Crystal, System, Method, Remark, ¹⁷O C_Q [MHz]
amorphous InGaZnO4 of low density (5.24 g/cm³), "O atom (bonded to 2 In and 2 Zn; to 1 In, 1 Ga and 2 Zn without the defect; 3.17 Å from the defect) at an O vacancy holding one H (charge -1; as H on metal; the missing O was bonded to 2 In and 1 Zn; nearest metals In at 1.6 Å, In at 1.8 Å, Zn at 2.2 Å, Zn at 2.6 Å and In at 3.4 Å)", LAK on r2SCAN geometries, "such values missed their lab check; a learned potential made the glass; metals trap two of the electrons, and in HSE06 such forms are almost never as stable as charge +1", 2.26